Calculations on intermetallic LaNiIn (space group P-62m, #189) with r²SCAN yield a volume of 22.4 Å³/atom.
With HSE06, we obtain for ordered Mg₀.₅Cd₀.₅Te₀.₅Se₀.₅ (space group R3m, #160) a theoretical band gap of 1.83 eV.
Calculations on La₂₃MoO₂₆(O₂)₁₁ (space group Pm, #6) with r²SCAN (remark: the magnetic order is undecided) yield a magnetic moment of 0.01 μB/atom.
With r²SCAN, we obtain for Zr₂N₂Po (space group P2₁/m, #11) (remark: another defect is cheaper) an energy of the cheapest swap of two unlike atoms of 9.94 eV.
Calculations on zirconium arsenide (Zr₄As₅) (space group R-3m, #166) with r²SCAN yield a theoretical band gap of 0.00 eV.
Calculations on lanthanum iron gallium oxide (La₂FeGaO₆) (space group R32, #155) with HSE06 yield a theoretical least direct gap of 4.00 eV, a density of 6.96 g/cm³ and an energy above competing phases of 18 meV/atom.
Calculations on the (100) ordered Na₀.₅Li₀.₅CaLuSiO₄F₂ surface (space group P2₁, #4) with r²SCAN yield a surface energy of 0.84 J/m2.
With r²SCAN, we obtain for the (001) In₃AsTe₃ surface (space group Cm, #8) a surface energy of 0.38 J/m2.
Calculations on Tb3AsSe3 (space group I4132) with r2SCAN+rVV10 (remark: 4f moments left out) yield a magnetic moment of 0.00 μB/atom.
Calculations on W₃Te₃Se₂S (space group Pnnm, #58) with r2SCAN+rVV10 yield a magnetic moment of 0.00 μB/atom.
With r²SCAN, we obtain for NaLi₂Sc₄W₃Mo₂Co₂ (space group P4/mmm, #123) a formation energy of -0.04 eV/atom.
Calculations on cadmium beryllium telluride (CdBeTe₂) (space group Pna2₁, #33) with HSE06 yield a theoretical least direct gap of 2.73 eV and a theoretical band gap with spin-orbit coupling of 2.41 eV.